[r2SCAN+rVV10] C₈H₈NO₉Pr (P1̄, no. 2) (remark: 4f levels left out): ΔE_hull = 119 meV atom⁻¹, D_calc = 2.63 g/cc
[DFT-r2SCAN] MoSi2-type Hf₂Cu: elastic stiffness constant C11 = 215 GPa, elastic stiffness constant C12 = 73.6 GPa, elastic stiffness constant C13 = 96.3 GPa, elastic stiffness constant C33 = 178 GPa, elastic stiffness constant C44 = 71.0 GPa, elastic stiffness constant C66 = 52.9 GPa
[r2SCAN+rVV10] RbPdPbBi (R3m): average volume per atom = 32.7 Å³/atom
[DFT-r2SCAN] VMnCoIr (Pmmm, no. 47): 400–700 nm absorption cross section per volume of a sphere in water in the small-particle limit = 9.1 μm²/μm³, 700–1350 nm absorption cross section per volume of a sphere in water in the small-particle limit = 4.3 μm²/μm³
[DFT-r2SCAN] DyOs₂Si₂ (I4/mmm, no. 139): unscreened plasma frequency = 4.86 eV, rms band velocity at the Fermi level = 5.47 ×10⁵ m/s, resistivity–mean free path product (ρλ) = 11.9 ×10⁻¹⁶ Ω m², lowest Drude plasma frequency = 4.41 eV, maximum Drude plasma frequency = 5.66 eV, product of resistivity and electron mean free path along the most favourable axis = 9.09 ×10⁻¹⁶ Ω m²
[DFT-r2SCAN] Y2AgAu3 (P-3m1): 4d orbital population per Y atom (occupied states) = 2.2, Y 4d-band center vs. EF (occupied states) = -2.88 eV, 4d orbital population per Ag atom (occupied states) = 9.8, Ag 4d-band center vs. EF (occupied states) = -4.64 eV, 5d orbital population per Au atom (occupied states) = 9.6, Au 5d-band center vs. EF (occupied states) = -4.92 eV
[DFT-r2SCAN] BaYPd₁₀ (Pmmm, no. 47): ΔEf = -0.44 eV per atom
[DFT-r2SCAN] YIr₂B₂ (Fddd, no. 70): mean Bader charge on yttrium atoms = 1.87 e, mean Bader charge on iridium atoms = -1.01 e, mean Bader charge on boron atoms = 0.08 e
[DFT-HSE06] CaGe₂O₅ (P1̄, no. 2): calculated band gap = 4.63 eV
[r2SCAN+U] Cs₂Li₃FeO₄ (Ibam, no. 72): nearest-neighbour bond length d(Fe–O) = 1.90 Å, nearest-neighbour bond length d(Li–O) = 1.99 Å, nearest-neighbour bond length d(Cs–O) = 3.24 Å
[DFT-r2SCAN] V3Cr5 (Cmmm): nearest-neighbour bond length d(V–Cr) = 2.53 Å, nearest-neighbour spacing d(Cr–Cr) = 2.55 Å
[DFT-r2SCAN] LaRuGa₂ (P2₁/m, no. 11): average Bader volume per La atom = 21.2 Å³, average Bader volume per Ru atom = 20.7 Å³, average Bader volume per Ga atom = 18.0 Å³